{"compound": "YHf2Al4", "space_group": "I4/mmm, no. 139", "method": "HSE12s", "calculated VBM–CBM gap [eV]": 0.00}